DFT results

KClF2 (R-3m)
functional: r2SCAN
effective mass of electrons: 1.35 mₑ

orthorhombic KRbAsOF₅ (Imm2, orthorhombic)
functional: LDA
effective mass of electrons: 0.91 mₑ

monoclinic RhBr₃ (C2/m, monoclinic), atomically thin sheet, 1-layer
functional: rVV10
effective mass of electrons: 1.79 mₑ

monoclinic Ca₂MnBr₆ (C2/m, monoclinic), atomically thin sheet, 2L
functional: r2SCAN+rVV10
effective mass of electrons: 1.39 mₑ